Within r²SCAN, BaTaO3 in Pm-3m is found to have a lattice mismatch strain on SrTiO3(001) (best symmetry-preserving match) of 4.5 %, a MCIA on SrTiO3(001) (mismatch ≤ 2%) of 137 Å², an in-plane strain for the best simple symmetry-conserving match to (001)-oriented SrTiO3 of 4.53 % and a strain ε at the optimal simple lattice match with SrTiO3(001) of 4.5 %.